Zr2NiAu3Al2 [P3m1], neutral aluminum-on-nickel antisite defect (Al_{Ni}), 32-atom cell; LDA; near-Fermi-level density of states (DOS, window half-width ≈ 0.4 eV) 0.469 states/eV per atom
La4BiAs2Se [P2/m], neutral arsenic monovacancy (V_{As}) (site 1 of 2), 32-atom cell; GGA-PBEsol; near-Fermi-level density of states (DOS, window half-width ≈ 0.4 eV) 0.452 states/eV per atom
NbW5CN5 [Pm]; r²SCAN; near-Fermi-level density of states (DOS, window half-width ≈ 0.4 eV) 0.409 states/eV per atom
Ti3Pd4 [R-3], neutral titanium monovacancy (V_{Ti}), 28-atom cell; vdW-DF3-opt2; near-Fermi-level density of states (DOS, window half-width ≈ 0.4 eV) 1.091 states/eV per atom
TiIrZn2 [F-43m]; HSE; near-Fermi-level density of states (DOS, window half-width ≈ 0.4 eV) 0.536 states/eV per atom
TiMo3STe7 [Pm], tellurium-site bromine (Br_{Te}) (site 1 of 7), 1 in 14; r2SCAN+rVV10; near-Fermi-level density of states (DOS, window half-width ≈ 0.4 eV) 0.515 states/eV per atom
Sc2Ge2Te5 [R3m]; r2SCAN+SOC; near-Fermi-level density of states (DOS, window half-width ≈ 0.4 eV) 0.186 states/eV per atom
Ti3Cr3CN5 [P3m1], neutral chromium monovacancy (V_{Cr}) (site 3 of 3), 48-atom cell; v2-sregTM (remark: not the ground state); near-Fermi-level density of states (DOS, window half-width ≈ 0.4 eV) 0.482 states/eV per atom; spin polarization around the Fermi energy 42.88 %; net μ_spin per cell 27.39 μB; max. atomic spin moment m_s 2.660 μB
Mg7Pt2Au2 [Imm2], magnesium-site lithium (Li_{Mg}) (next to 1 Au, 8 Mg and 3 Pt), 4.76% Li; r²SCAN; near-Fermi-level density of states (DOS, window half-width ≈ 0.4 eV) 0.309 states/eV per atom
Ta2CS2 [C2/m]; OFR2; near-Fermi-level density of states (DOS, window half-width ≈ 0.4 eV) 0.255 states/eV per atom
Hf2NbSe2Te4 [P3m1], neutral selenium monovacancy (V_{Se}) (site 1 of 2), 36-atom cell; rVV10; near-Fermi-level density of states (DOS, window half-width ≈ 0.4 eV) 0.503 states/eV per atom
CaCuBi2 [P4/nmm], bismuth-site tin (Sn_{Bi}) (8-fold site), 1 in 16; r²SCAN; near-Fermi-level density of states (DOS, window half-width ≈ 0.4 eV) 0.433 states/eV per atom